formula & system & method & remark & quadrupole coupling C_Q of ¹⁷O [MHz] \\
\hline
amorphous InGaZnO$_{4}$ generated with a cooling rate of 3 K/ps & O atom (bonded to 2 In and 1 Ga; to 3 In and 1 Ga without the defect; 3.45 Å from the defect) at an O vacancy (charge 0; the missing O was bonded to 3 In; nearest metals In at 1.7 Å, In at 2.1 Å, In at 2.4 Å, Ga at 2.9 Å and Ga at 3.5 Å) & HSE06 on r²SCAN geometries & such values missed their lab check; a learned potential made the glass & 3.45 \\